First-principles data

We ran r2SCAN on HSE06 geometries on Mg incorporated on the Ga sublattice in gallium mononitride (GaN) (charge 0, spin 1/2, about C1 symmetry, nucleus: Ga with 4 N at 1.91 to 1.96 Å, 1.91 Å from the atom with the most spin, mean of 2 alike, the higher in isotropic coupling's size of 2 such) (remark: may not be the lowest state of this charge; the cell is far too small for this state) and found that its C<sub>Q</sub>(⁶⁹Ga) is -10.9 MHz and its spin density integrated over the atom's Voronoi cell is -0.001 electrons.
When the Li–vacancy complex (Li<sub>Zn</sub>–Vac<sub>O</sub>) in monoclinic indium gallium zinc oxide (InGaZnO<sub>4</sub>) in P2/m (Ga and Zn ordered in rows, charge 0, spin 1/2, on the O site with 3 In and 1 Zn at a mean 2.12 Å, about Cs symmetry, nucleus: Ga with 5 O at 1.86 to 2.14 Å, 3.61 Å from the atom with the most spin, mean of 2 alike) is calculated with hybrid DFT (HSE06) (remark: this charge is never the stable one), the C<sub>Q</sub>(⁶⁹Ga) is 14.5 MHz, the quadrupole asymmetry parameter is 0.11, the spin density integrated over the atom's Voronoi cell is 0.005 electrons, the s-projected spin magnetization within the atom's PAW sphere is 0.003 electrons, the spin-up minus spin-down p occupation in the atom's PAW sphere is 0.002 electrons and the d-orbital spin population in the atom's PAW sphere is 0.001 electrons.